When an H atom (neighbours Ga at 1.58 Å (which has 3 O), Zn at 2.04 Å (3 O); nearest O at 2.35 and 2.63 Å) at interstitial H (charge -1; as H on metal; nearest metals Ga at 1.6 Å, Zn at 2.0 Å, Ga at 2.7 Å, Ga at 2.8 Å and Zn at 3.0 Å) in amorphous InGaZnO4 generated with a cooling rate of 3 K/ps is calculated with r²SCAN (remark: such values missed their lab check, which had only other elements; a learned potential made the glass; usually not the lowest form at this charge), the quadrupole coupling C_Q of ²H is 0.079 MHz and the field-gradient asymmetry η is 0.08.
When the band of the antisymmetric C-H stretch of CH3 bonded to C (6 modes per cell) at the reacting site after the step O-H* + Hf(NEtMe)4 → O-Hf(NEtMe)3* + HNEtMe on α-cristobalite SiO2(101) with a single-silanol density of 4.9 nm⁻² (supercell cross-section 1.6 nm²) is calculated with r2SCAN+rVV10 (remark: such values missed their lab check in r2SCAN+rVV10; the product may have lower forms), the harmonic wavenumber (intensity-weighted mean) is 3092 cm-1, the anharmonic wavenumber (Morse estimate) is 2964 cm-1 and the harmonic wavenumber with D in place of H is 2290 cm-1.